Computed values

When a Zn atom (bonded to 4 O; 3.62 Å from the defect) at an O vacancy (charge +2; the missing O was bonded to 2 In and 1 Zn; nearest metals Zn at 2.0 Å, In at 2.0 Å, In at 2.6 Å, Ga at 3.1 Å and Ga at 3.2 Å) in a-InGaZnO4 (cooling rate 270 K/ps) is calculated with HSE06 on r²SCAN geometries (remark: such values missed their lab check; a learned potential made the glass), the nuclear quadrupole coupling constant C_Q of ⁶⁷Zn is 26.8 MHz.